When Cu3Au(111) on ZrSi2(001) (C49 structure) is calculated with r2SCAN+rVV10 (remark: this method failed its lab check), the work of separation (WoS) is 2.74 J/m^2, the work of adhesion (capped at twice the metal surface energy) is 2.74 J/m^2 and the θ$_{c}$ is 47 degrees. We ran r2SCAN+rVV10 on 4H-structured SiC(10$\bar{1}$0) with a Na(110) overlayer (remark: this method failed its lab check) and found that its work of separation (WoS) is 1.41 J/m^2, its work of adhesion (capped at twice the metal surface energy) is 0.53 J/m^2 and its θ$_{c}$ is 0 degrees. When Fm-3m CaF2(111) on C2/c PaCl5(11-1) is calculated with r2SCAN+rVV10, the work of interfacial separation is 0.34 J/m^2, the shortest interatomic distance across the interface is 2.25 Å and the interfacial dipole is -1.56 eV. We ran r2SCAN+rVV10 on CaBr$_{2}$(100) on top of Cs$_{2}$O(0001) and found that its work of interfacial separation is 0.14 J/m^2, its shortest interatomic distance across the interface is 3.95 Å and its interfacial dipole is 1.46 eV. We ran r2SCAN+rVV10 on BaSiF$_{6}$(10$\bar{1}$0) on top of RbHgF$_{3}$(100) and found that its work of interfacial separation is 0.49 J/m^2, its shortest interatomic distance across the interface is 2.34 Å and its interfacial dipole is 1.07 eV. We ran r2SCAN+rVV10 on HfSe$_{2}$(0001) on top of YPtSb(110) and found that its work of interfacial separation is 0.71 J/m^2, its shortest interatomic distance across the interface is 2.71 Å and its interfacial dipole is 1.23 eV. When cubic BN(110) on top of MoSe$_{2}$(0001) is calculated with r2SCAN+rVV10, the work of interfacial separation is 0.33 J/m^2, the shortest interatomic distance across the interface is 3.25 Å and the interfacial dipole is -0.01 eV. We ran r2SCAN+rVV10 on TaC(100) on top of cubic ZnS(110) (remark: this method failed a lab check: work of separation) and found that its work of interfacial separation is 0.72 J/m^2.